Simulation summary

Task: estimate the MACE-MPA-0 (machine-learned potential) result for a 2D sheet of α-SnO (layer number N = 1) (remark: doubtful: it includes the strain energy of another functional's geometry).
Answer: ΔEf -1.35 eV per atom

Q: What does PBE give for TiHf3CN3 (Cm)?
A: The average volume per atom is 11.5 Å^3/atom.

Experiment gives bulk C (diamond, Fd-3m) a band gap of 5.5 eV (300 K).
Q: What does PBEsol+D3 give for C (1 1 1) (Fd-3m) (H-terminated 10.3 Å slab) (remark: doubtful)?
A: The theoretical band-gap energy is 4.36 eV.

Q: What does PBE give for Ca6As3BrCl2 (P31m)?
A: The ΔEf is -1.75 eV per atom.